First-principles data

Calculations on MoFe4 (space group I4/mmm) with r2SCAN + spin-orbit coupling yield a spin magnetisation of 1.75 T. Calculations on ScWFe4 (space group F-43m) with r2SCAN + spin-orbit coupling yield a spin magnetisation of 1.13 T. Calculations on VCr2Fe (space group F-43m) with r2SCAN + spin-orbit coupling yield a spin magnetisation of 0.20 T. Calculations on HfCo4Zn (space group F-43m) with r2SCAN + spin-orbit coupling yield a spin magnetisation of 0.84 T.